With ωB97M-V/SMD//B3LYP-D4 with no outer waters, we obtain for [Al(C2O4)2(H2O)2]− in water (octahedral, singlet, ligand bound by 4 carboxyl O; ligand, in any protonation state: oxalate) an ε_HOMO of -10.023 eV, an E(LUMO) (may correspond to a diffuse state) of 0.649 eV, a ΔG_solv (implicit solvent) of -417.4 kJ/mol and a μ (center-of-mass origin) of 20.83 D.
Calculations on [Ce(NH3)(H2O)8]³⁺ dissolved in water (tricapped trigonal prismatic, doublet) with ωB97M-V/SMD//B3LYP-D4 with no outer waters yield an ε_HOMO of -9.198 eV, an E(LUMO) (may correspond to a diffuse state) of 0.155 eV, a ΔG_solv (implicit solvent) of -1793.0 kJ/mol and a μ (center-of-mass origin) of 7.59 D.
With ωB97M-V/SMD//B3LYP-D4 with no outer waters, we obtain for aqueous [In(CH5N)(H2O)5]³⁺ (octahedral, singlet, ligand bound by 1 amine N; ligand, in any protonation state: methylamine) an ε_HOMO of -11.830 eV, an E(LUMO) (may correspond to a diffuse state) of -0.157 eV, a ΔG_solv (implicit solvent) of -1893.9 kJ/mol and a μ (center-of-mass origin) of 5.00 D.
With ωB97M-V/SMD//B3LYP-D4 with no outer waters, we obtain for [Zn(C2O4)(H2O)4]⁰(aq) (octahedral, singlet, ligand bound by 2 carboxyl O; ligand, in any protonation state: oxalate) an ε_HOMO of -9.680 eV, an E(LUMO) (may correspond to a diffuse state) of 0.466 eV, a ΔG_solv (implicit solvent) of -330.6 kJ/mol and a magnitude of the dipole moment of 25.57 D.
Calculations on [MnCl2(H2O)4]⁰(aq) (octahedral, sextet) with ωB97M-V/SMD//B3LYP-D4 with no outer waters yield an ε_HOMO of -8.655 eV, an E(LUMO) (may correspond to a diffuse state) of 0.460 eV, a ΔG_solv (implicit solvent) of -133.6 kJ/mol and a magnitude of the dipole moment of 4.90 D.
Calculations on aqueous [TeOF(OH)4]⁻ (octahedral, singlet) with ωB97M-V/SMD//B3LYP-D4 with no outer waters yield an ε_HOMO of -10.481 eV, an E(LUMO) (may correspond to a diffuse state) of -0.118 eV, a ΔG_solv (implicit solvent) of -300.4 kJ/mol and a μ (center-of-mass origin) of 3.26 D.
Calculations on [MoO2(O2)(OH)]− in water (roughly trigonal bipyramidal, singlet, ligand bound by 2 O; ligand, in any protonation state: peroxide) with ωB97M-V/SMD//B3LYP-D4 with no outer waters yield an ε_HOMO of -9.569 eV, an E(LUMO) (may correspond to a diffuse state) of 0.735 eV, a ΔG_solv (implicit solvent) of -259.0 kJ/mol and a μ (center-of-mass origin) of 2.88 D.
Calculations on [VOF3(OH)(H2O)]− in water (distorted octahedral, singlet) with ωB97M-V/SMD//B3LYP-D4 with no outer waters yield an ε_HOMO of -11.104 eV, an E(LUMO) (may correspond to a diffuse state) of -0.552 eV, a ΔG_solv (implicit solvent) of -279.5 kJ/mol and a μ (center-of-mass origin) of 6.41 D.
With ωB97M-V/SMD//B3LYP-D4 with no outer waters, we obtain for aqueous [SbF6]⁻ (octahedral, singlet) an ε_HOMO of -13.484 eV, an E(LUMO) (may correspond to a diffuse state) of -0.339 eV, a ΔG_solv (implicit solvent) of -188.9 kJ/mol and a μ (center-of-mass origin) of 0.00 D.
Calculations on aqueous [Pd(C3H4N2)(OH)(H2O)2]⁺ (square planar, singlet, ligand bound by 1 ring N, protonated at ring N; ligand, in any protonation state: imidazole) with ωB97M-V/SMD//B3LYP-D4 with no outer waters yield an ε_HOMO of -9.464 eV, an E(LUMO) (may correspond to a diffuse state) of 0.210 eV, a ΔG_solv (implicit solvent) of -302.0 kJ/mol and a μ (center-of-mass origin) of 8.72 D.
With ωB97M-V/SMD//B3LYP-D4 with no outer waters, we obtain for [Cu(C2H5O7P2)(OH)(H2O)2]²⁻ in aqueous solution (square pyramidal, doublet, ligand bound by 2 phosphoryl O, protonated at alcohol O and phosphoryl O; ligand, in any protonation state: 1-hydroxyethane-1,1-diphosphonate) an ε_HOMO of -9.344 eV, an E(LUMO) (may correspond to a diffuse state) of 0.136 eV, a ΔG_solv (implicit solvent) of -831.0 kJ/mol and a μ (center-of-mass origin) of 9.08 D.
Calculations on [VOF(OH)2]⁰(aq) (tetrahedral, singlet) with ωB97M-V/SMD//B3LYP-D4 with no outer waters yield an ε_HOMO of -12.047 eV, an E(LUMO) (may correspond to a diffuse state) of -0.492 eV, a ΔG_solv (implicit solvent) of -49.9 kJ/mol and a magnitude of the dipole moment of 3.19 D.
With ωB97M-V/SMD//B3LYP-D4 with no outer waters, we obtain for [Zn(C2H3O2)(H2O)5]+ in aqueous media (octahedral, singlet, ligand bound by 1 carboxyl O; ligand, in any protonation state: acetate) an ε_HOMO of -10.314 eV, an E(LUMO) (may correspond to a diffuse state) of 0.432 eV, a ΔG_solv (implicit solvent) of -337.7 kJ/mol and a μ (center-of-mass origin) of 10.82 D.
With ωB97M-V/SMD//B3LYP-D4 with no outer waters, we obtain for [GaCl(OH)(H2O)4]+ in aqueous media (octahedral, singlet) an ε_HOMO of -10.873 eV, an E(LUMO) (may correspond to a diffuse state) of 0.270 eV, a ΔG_solv (implicit solvent) of -356.4 kJ/mol and a μ (center-of-mass origin) of 7.86 D.
Calculations on [Cd(NO3)(H2O)5]+ in aqueous media (distorted pentagonal bipyramidal, singlet, ligand bound by 2 O; ligand, in any protonation state: nitrate) with ωB97M-V/SMD//B3LYP-D4 with no outer waters yield an ε_HOMO of -10.408 eV, an E(LUMO) (may correspond to a diffuse state) of 0.318 eV, a ΔG_solv (implicit solvent) of -412.4 kJ/mol and a μ (center-of-mass origin) of 18.38 D.
Calculations on aqueous [Ir(NH3)(OH)(H2O)4]²⁺ (octahedral, singlet) with ωB97M-V/SMD//B3LYP-D4 with no outer waters yield an ε_HOMO of -9.239 eV, an E(LUMO) (may correspond to a diffuse state) of 0.399 eV, a ΔG_solv (implicit solvent) of -963.8 kJ/mol and a μ (center-of-mass origin) of 7.25 D.
With ωB97M-V/SMD//B3LYP-D4 with no outer waters, we obtain for aqueous [PbCl2(OH)]⁻ (trigonal pyramidal, singlet) an ε_HOMO of -9.031 eV, an E(LUMO) (may correspond to a diffuse state) of 0.820 eV, a ΔG_solv (implicit solvent) of -256.5 kJ/mol and a μ (center-of-mass origin) of 9.46 D.
Calculations on [NbF7]²⁻ in aqueous solution (capped trigonal prismatic, singlet) with ωB97M-V/SMD//B3LYP-D4 with no outer waters yield an ε_HOMO of -11.615 eV, an E(LUMO) (may correspond to a diffuse state) of 0.730 eV, a ΔG_solv (implicit solvent) of -820.1 kJ/mol and a μ (center-of-mass origin) of 1.30 D.
With ωB97M-V/SMD//B3LYP-D4 with no outer waters, we obtain for aqueous [Co(C4H13N3)(H2O)3]²⁺ (octahedral, quartet, ligand bound by 3 amine N; ligand, in any protonation state: diethylenetriamine) an ε_HOMO of -9.308 eV, an E(LUMO) (may correspond to a diffuse state) of 0.562 eV, a ΔG_solv (implicit solvent) of -802.1 kJ/mol and a μ (center-of-mass origin) of 4.26 D.
Calculations on [Cr(HO2)(H2O)5]²⁺ dissolved in water (octahedral, quartet, ligand bound by 1 O, protonated at O; ligand, in any protonation state: peroxide) with ωB97M-V/SMD//B3LYP-D4 with no outer waters yield an ε_HOMO of -10.262 eV, an E(LUMO) (may correspond to a diffuse state) of 0.041 eV, a ΔG_solv (implicit solvent) of -997.6 kJ/mol and a μ (center-of-mass origin) of 12.33 D.
With ωB97M-V/SMD//B3LYP-D4 with no outer waters, we obtain for [In(C2H4NO2)2(H2O)2]+ in aqueous media (octahedral, singlet, ligand bound by 2 amine N and 2 carboxyl O; ligand, in any protonation state: glycinate) an ε_HOMO of -10.233 eV, an E(LUMO) (may correspond to a diffuse state) of 0.223 eV, a ΔG_solv (implicit solvent) of -498.0 kJ/mol and a μ (center-of-mass origin) of 21.74 D.
With ωB97M-V/SMD//B3LYP-D4 with no outer waters, we obtain for aqueous [Zn(C2H4NO2)2(H2O)2] (octahedral, singlet, ligand bound by 2 amine N and 2 carboxyl O; ligand, in any protonation state: glycinate) an ε_HOMO of -9.672 eV, an E(LUMO) (may correspond to a diffuse state) of 0.548 eV, a ΔG_solv (implicit solvent) of -251.1 kJ/mol and a magnitude of the dipole moment of 20.67 D.
Calculations on [SiO2(C2H5O2)(OH)]²⁻ in aqueous solution (tetrahedral, singlet, ligand bound by 1 alcohol O, protonated at alcohol O; ligand, in any protonation state: ethylene glycol) with ωB97M-V/SMD//B3LYP-D4 with no outer waters yield an ε_HOMO of -8.604 eV, an E(LUMO) (may correspond to a diffuse state) of 1.025 eV, a ΔG_solv (implicit solvent) of -944.7 kJ/mol and a μ (center-of-mass origin) of 10.05 D.
Calculations on [Ni(C10H12N2O8)(H2O)]²⁻ in aqueous solution (octahedral, triplet, ligand bound by 2 amine N and 3 carboxyl O; ligand, in any protonation state: ethylenediaminetetraacetate) with ωB97M-V/SMD//B3LYP-D4 with no outer waters (remark: a species may have a lower form) yield an ε_HOMO of -8.805 eV, an E(LUMO) (may correspond to a diffuse state) of 0.944 eV, a ΔG_solv (implicit solvent) of -755.6 kJ/mol and a μ (center-of-mass origin) of 15.02 D.